| Crystal | Symmetry | Case | Method | Result |
|---|---|---|---|---|
| Ag3Cu3Sn2 | Pmm2 | neutral Ag vacancy (site 2 of 2), -0.75% biaxial strain in the (100) plane of the ordered structure, 32-atom supercell | LDA | average nearest-neighbor outward relaxation at the defect site -0.067 Å; displacement d_max of the most displaced host atom 0.282 Å |
| ZrTaC2 | P4/mmm | - | GGA-PBE | formation enthalpy -0.81 eV atom⁻¹ |